WVS4, sheet, +0.8% biaxial strain in its plane; GGA-PBEsol; WF: 5.93 eV
NbSSe, atomically thin sheet, under an in-plane biaxial strain of -0.75%; GGA-PBE (remark: doubtful); WF: 5.61 eV
CuO (copper oxide), atomically thin sheet, same cell size and shape as SnO; WC; WF: 4.81 eV
ZrSeTe, sheet; GGA-PBE; WF: 4.89 eV
Re2VS4Se2, atomically thin sheet, under an in-plane biaxial strain of +2%; rev-vdW-DF2 (remark: doubtful); WF: 4.22 eV
WReO6 (tungsten rhenium oxide), atomically thin sheet; LDA (remark: doubtful); WF: 7.02 eV
GeBi2S4, sheet; LDA (remark: doubtful); WF: 6.12 eV
ordered Zr0.5Ti0.5Te2, atomically thin sheet, under an in-plane biaxial strain of +1.2%; GGA-PBE; WF: 4.92 eV
Ta2Nb2OSe7, atomically thin sheet; GGA-PBE (remark: doubtful); WF: 4.84 eV
Sb, atomically thin sheet; vdW-DF-cx; WF: 3.91 eV
HfTeSe2, sheet; r²SCAN (remark: doubtful); WF: 5.10 eV
MnBiGaTe4, sheet, on the lattice of MnBiInTe4; RPBE (remark: doubtful); WF: 4.83 eV